DFT results

According to RS-DDH, FH6NSi [R3m] has a theoretical band gap of 8.79 eV. According to HSE06, MgZnHg2Te4 [I-42m] (+2% biaxial strain in the (001) plane) has a theoretical band gap of 1.11 eV. At the B1WC level, Cs2Hg2S3 [C2/m] shows a theoretical band gap of 1.52 eV. According to evGW0@r2SCAN, BiO6OsSr2 [R-3] (constrained to the Ba2OsBiO6 lattice) has a theoretical band gap of 1.70 eV.